crystal	method	remark	result
cubic CsPbBr3 (110) with a cubic Au (111) overlayer, fit 3	r2SCAN+rVV10	this method failed a lab check: work of separation	work of separation 0.484 J/m²
cubic PbTe (110) with an orthorhombic LaInO3 (100) overlayer	r2SCAN+rVV10	-	work of separation 0.652 J/m²; shortest distance across 2.39 Å; interface dipole -0.427 eV
tetragonal MgAs4 (100) with a cubic Ar (100) overlayer	r2SCAN+rVV10	-	work of separation 0.0728 J/m²; shortest distance across 3.37 Å; interface dipole -0.272 eV
rhombohedral La4Ti3O12 (0001) with a trigonal HfS2 (0001) overlayer	r2SCAN+rVV10	-	work of separation 0.389 J/m²; shortest distance across 3.14 Å; interface dipole 0.300 eV